gaseous [GeBr2]2 was studied in PBE0-D3(BJ), where its min. d(Ge-Br) (central atom–ligand) equals 2.350 Å, its largest Ge-Br separation between central Ge and a ligand Br equals 2.611 Å, its intrinsic atomic orbital charge on the central Ge equals 0.44 e, its net atomic charge of the central germanium atom by Bader partitioning equals 1.00 e and its d(M···M), M = central atom equals 3.452 Å.